DFT results

We ran DFT (LDA) on the ordered Sn₀.₅Ge₀.₂₅Si₀.₂₅ (112̄0) surface (#160) (8.4 Å film, hydrogen-capped) and found that its ionization energy is 4.6 eV.
When the Al₃PAs₂ (100) surface (#119) (7.9 Å film) is calculated with DFT-r2SCAN, the ionization energy is 5.7 eV.
We ran HSE03 on the ordered HgSe₀.₅Te₀.₅ (112̄0) surface (#160) (6.9 Å film) and found that its ionization energy is 5.5 eV.
We ran DFT-PBE on the anatase-type ZrO₂ (001) surface (10.7 Å film) and found that its ionization energy is 5.9 eV.
We ran DFT-PBE on the α-quartz SiO₂ (0001) surface (#152) (9.1 Å film) and found that its ionization energy is 8.6 eV. In the lab, SiO2 (amorphous) shows an ionisation energy of 9.4 eV.
When a 2D slab of BiScSb₂Se₂Te₄ is calculated with DFT-PBEsol (remark: doubtful), the ionization energy is 5.5 eV.
We ran DFT-HSE06 on the cubic GaSb (110) surface (6.6 Å film) and found that its ionization energy is 5.0 eV. Experimentally, it has an ionisation energy of 4.79 eV (single crystal, (110) face, 1x1 surface).
We ran DFT-PBE on the Cd₃SSeTe (010) surface (#44) (6.6 Å film) and found that its ionization energy is 5.4 eV.